Simulation summary

- pristine platinum (111) substrate, surface Pt atom (bonded to 9 Pt, and to Cl of the adsorbate; level with the adsorbate-free surface's top heavy atom; one of 6 alike) beside the adsorbed product of the step TiCl3* → TiCl2* + Cl* (earlier: TiCl4 dissociates at its bond to Cl), coverage 0.94 per nm²: RPBE ΔSCF on r2SCAN+rVV10 geometries (remark: its lab check passed, but had no case like this; the program warned about the relaxation's electronic state; the product may have lower forms) EB(Pt 4f7/2) (EF = 0, calibrated to one experimental line) 70.94 eV, EB(Pt 4f7/2) − EB(substrate Pt 4f7/2) -0.12 eV